HSE06 hybrid DFT run on (100)-oriented TaNb2Mo5 surface (I4/mmm, tetragonal), film 11.2 angstroms in thickness finished: density of states within about 0.2 eV of the Fermi level = 0.602 states/eV per atom
r2SCAN+D3(BJ) run on YNb2O6 (C2/m) finished: density of states within about 0.2 eV of the Fermi level = 0.449 states/eV per atom
r2SCAN meta-GGA run on Fe2CuAl3, (110) slab, approx. thickness 8 Å, Ag instead of the outermost Cu finished: density of states within about 0.2 eV of the Fermi level = 0.379 states/eV per atom, spin polarisation near the Fermi level = -24.17 %, largest spin moment on one atom = 2.625 μB
BEEF-vdW run on (110)-oriented Rb2NaRuF6 surface (Fm-3m, cubic), film 12.0 angstroms in thickness finished: density of states within about 0.2 eV of the Fermi level = 0.561 states/eV per atom, spin polarisation near the Fermi level = -99.49 %, largest spin moment on one atom = 0.889 μB
HSE06 hybrid DFT run on Pd4Ag3Ga (I4/mmm), (100) surface, 10.4 Å film finished: density of states within about 0.2 eV of the Fermi level = 0.197 states/eV per atom
r2SCAN meta-GGA run on CoPt4Pd (P4/mmm), (110) surface, 5.8 Å film finished: density of states within about 0.2 eV of the Fermi level = 1.208 states/eV per atom, spin polarisation near the Fermi level = -26.12 %, largest spin moment on one atom = 2.310 μB
r2SCAN meta-GGA run on ZrRuPdGa (I-4m2), (100) surface, 4.2 Å film finished: density of states within about 0.2 eV of the Fermi level = 0.622 states/eV per atom
HSE06 hybrid DFT run on (100)-oriented SrPdSi3 surface (I4mm, tetragonal), film 10.7 angstroms in thickness (remark: doubtful) finished: density of states within about 0.2 eV of the Fermi level = 0.297 states/eV per atom
HSE06 hybrid DFT run on (110)-oriented Sc2RuSn surface (P4/mmm, tetragonal), film 4.5 angstroms in thickness finished: density of states within about 0.2 eV of the Fermi level = 0.568 states/eV per atom
r2SCAN+rVV10 run on (111)-oriented Ni6In2C surface (Fm-3m, cubic), film 4.3 angstroms in thickness finished: density of states within about 0.2 eV of the Fermi level = 0.414 states/eV per atom
HSE06 hybrid DFT run on Ti2PtNi2, (100) slab, about 10 Å thick, orientation given in the ordered crystal's axes, with palladium in place of the outermost nickel finished: density of states within about 0.2 eV of the Fermi level = 0.387 states/eV per atom
r2SCAN meta-GGA run on (010)-oriented PtAu5 surface (Cmmm, orthorhombic), film 6.0 angstroms in thickness finished: density of states within about 0.2 eV of the Fermi level = 0.274 states/eV per atom
HSE06 hybrid DFT run on Sc3CoCu2 (Cmmm) finished: density of states within about 0.2 eV of the Fermi level = 0.574 states/eV per atom, largest spin moment on one atom = 1.519 μB
r2SCAN meta-GGA run on La2Ir, (10-10) slab, approx. thickness 11 Å, Lu instead of the outermost La finished: density of states within about 0.2 eV of the Fermi level = 0.695 states/eV per atom
HSE06 hybrid DFT run on TiV5 (Cmmm), (100) surface, 8.6 Å film finished: density of states within about 0.2 eV of the Fermi level = 0.898 states/eV per atom
r2SCAN meta-GGA run on Ca2Pd4InSn, (10-10) slab, approximately 8 Å thick finished: density of states within about 0.2 eV of the Fermi level = 0.455 states/eV per atom